Calculated properties

| Formula | Symmetry | System | Theory | Remark | Result | measured |
|---|---|---|---|---|---|---|
| Mg<sub>3</sub>Zn<sub>5</sub>O<sub>8</sub> | No. 160 | neutral vacancy on the O sublattice (V<sub>O</sub>) (site 3 of 8), 48 atoms per supercell, pure elements as reference | GGA-PBEsol | - | E<sub>f</sub> 6.06 eV | - |
| TaMoIr<sub>2</sub>Co<sub>4</sub> | No. 38 | neutral vacancy on the Ir sublattice (V<sub>Ir</sub>), supercell size: 32 atoms | r²SCAN | - | density of electronic states g(E) within roughly 0.4 eV on either side of the Fermi level 0.701 states/eV per atom; spin polarization around the Fermi energy -25.24 %; net magnetic moment of the simulation cell (spin only) 13.25 Bohr magnetons; maximum atom-resolved spin moment 1.310 Bohr magnetons | - |
| CaYRh<sub>4</sub>Sn<sub>2</sub> | No. 187 | - | r²SCAN | - | density of electronic states g(E) within roughly 0.2 eV on either side of the Fermi level 0.591 states/eV per atom | - |
| Al<sub>4</sub>CO<sub>4</sub> | No. 36 | Pb replacing Al (Pb<sub>Al</sub>) (site 3 of 3), doped with 12.5% lead | LDA | - | net magnetic moment of the simulation cell (spin only) 1 Bohr magnetons; maximum atom-resolved spin moment 0.451 Bohr magnetons | - |
| LaAu<sub>4</sub>AgGa<sub>2</sub> | No. 166 | - | GGA-PBEsol | - | density of electronic states g(E) within roughly 0.2 eV on either side of the Fermi level 0.348 states/eV per atom; polycrystalline shear modulus in the Voigt-Reuss-Hill approximation 25.56 GPa; VRH Young's modulus 70.92 GPa; elastic stiffness constant C<sub>11</sub> 163.0 GPa; elastic stiffness constant C<sub>12</sub> 94.81 GPa; elastic stiffness constant C<sub>13</sub> 81.32 GPa | - |
| MnCoAl2 | Fm-3m | neutral Co vacancy, 32-atom cell | r²SCAN | - | density of electronic states g(E) within roughly 0.4 eV on either side of the Fermi level 0.569 states/eV per atom; spin polarization around the Fermi energy -44.15 %; net magnetic moment of the simulation cell (spin only) 34.76 Bohr magnetons; maximum atom-resolved spin moment 3.530 Bohr magnetons | - |
| Hf<sub>6</sub>In<sub>5</sub>Sb | No. 65 | Tl replacing In (Tl<sub>In</sub>) (site 2 of 3), 1 out of 15 | GGA-PBEsol | - | density of electronic states g(E) within roughly 0.4 eV on either side of the Fermi level 0.616 states/eV per atom | - |
| PtAu<sub>4</sub>Ag<sub>4</sub> (110) | No. 139 | film thickness 12.1 Å | SOGGA | - | density of electronic states g(E) within roughly 0.2 eV on either side of the Fermi level 0.248 states/eV per atom | - |
| Cr<sub>6</sub>SnSi | No. 200 | - | OFR2 | - | density of electronic states g(E) within roughly 0.4 eV on either side of the Fermi level 0.836 states/eV per atom | - |
| MnIr<sub>2</sub>Al<sub>4</sub> (0001) | No. 166 | film thickness 20.1 Å | optB88-vdW | - | vacuum work function 4.10 eV | - |
| MgLaSn6 | P4/mmm | neutral La vacancy, 32-atom cell, from the pure elements | vdW-DF2 | doubtful: it includes the strain energy of another functional's geometry | E<sub>f</sub> 1.41 eV | - |
| TaPd<sub>5</sub>Zn<sub>4</sub> | No. 123 | neutral vacancy on the Ta sublattice (V<sub>Ta</sub>), supercell size: 40 atoms | r²SCAN | doubtful: the cell, or its vacuum, may be too small for this result | average displacement of first-nearest-neighbor atoms away from the defect site -0.057 Å | - |
| Pb3SSeTe | C2/m | P substituting for S, 1 in 6 | HSE06 | - | calculated largest E<sub>g</sub> near the Fermi energy 0.725 eV; calculated HOMO-LUMO energy gap ΔE<sub>HL</sub> 0.000 eV | - |
| ZnTe | No. 164 | neutral interstitial H atom (H<sub>i</sub>), supercell size: 36 atoms | rVV10 | - | calculated largest E<sub>g</sub> near the Fermi energy 0.615 eV; calculated HOMO-LUMO energy gap ΔE<sub>HL</sub> 0.000 eV | undoped ZnTe (F-43m): band gap 2.26 eV (298 K) |
| PrTeCl (100) | No. 129 | film thickness 4.4 Å | PBEsol+SOC | - | surface energy σ 0.30 J m-2 | - |
| CoPd<sub>5</sub> | No. 155 | Mn replacing Co (Mn<sub>Co</sub>), 1 out of 4 | HSE06 | doubtful: it includes the strain energy of another functional's geometry | energy of substitution -0.92 eV | - |
| NaCl-type InP | - | Fe replacing In (Fe<sub>In</sub>), doped with 6.25% iron | GGA-PBEsol | - | density of electronic states g(E) within roughly 0.4 eV on either side of the Fermi level 0.479 states/eV per atom | - |
| Ti4N2AsSb | P-6m2 | Ge substituting for As, 1 in 4 | GGA-PBEsol | - | density of electronic states g(E) within roughly 0.4 eV on either side of the Fermi level 0.554 states/eV per atom | - |
| Ag<sub>2</sub>HgGeS<sub>2</sub>Te<sub>2</sub> | No. 42 | - | r²SCAN | - | a 8.446 Å; lattice parameter b 8.779 Å; cell length c 11.95 Å | - |
| kesterite CuAgZnSnS<sub>4</sub> | - | - | ωB97X | - | average volume per atom 21.9 Å³ per atom | - |
| Cs<sub>2</sub>AgFeCl<sub>6</sub> (110) | No. 225 | film thickness 10.7 Å | HSE06 | not the ground state | surface energy σ 0.17 J m-2 | - |
| CoCuSn<sub>2</sub> | No. 187 | neutral vacancy on the Sn sublattice (V<sub>Sn</sub>) (next to 6 Co), 32 atoms per supercell, pure elements as reference | GGA-PBEsol | - | E<sub>f</sub> 3.50 eV | - |
| Ti<sub>6</sub>PdSb | No. 200 | Mg replacing Ti (Mg<sub>Ti</sub>), doped with 16.7% magnesium | HSE06 | - | density of electronic states g(E) within roughly 0.4 eV on either side of the Fermi level 0.549 states/eV per atom | - |
| AgCuF3 | Pnma | - | SevenNet-0 (machine-learned potential) | - | average volume per atom 12.8 Å³ per atom | - |
| MgScHfFe | P4mm | (110) surface, 4.3 Å film | WC | - | density of electronic states g(E) within roughly 0.2 eV on either side of the Fermi level 0.918 states/eV per atom | - |
| MnNiGe (001) | No. 62 | film thickness 10.5 Å | PET-OMat-S (machine-learned potential) | - | surface energy σ 1.67 J m-2 | - |
| Ti2CuAl2 | Fmm2 | - | PET-OMat-S (machine-learned potential) | - | average volume per atom 15.2 Å³ per atom | - |
| HfNbPd (100) | No. 129 | film thickness 6.8 Å | BEEF-vdW | - | density of electronic states g(E) within roughly 0.2 eV on either side of the Fermi level 1.058 states/eV per atom | - |
| Ca3Pd2As4 | C2/m | - | HSE06 | doubtful | density of electronic states g(E) within roughly 0.4 eV on either side of the Fermi level 0.266 states/eV per atom | - |
| ZrCu<sub>4</sub>Zn | No. 216 | - | r²SCAN | - | a 6.878 Å | - |
| SiTe | No. 166 | - | r2SCAN+rVV10 | - | a 3.857 Å; cell length c 23.98 Å | - |
| MgNi2Cu3 | R-3m | (0001) surface, 6.3 Å film | r2SCAN+rVV10 | doubtful | density of electronic states g(E) within roughly 0.2 eV on either side of the Fermi level 0.577 states/eV per atom | - |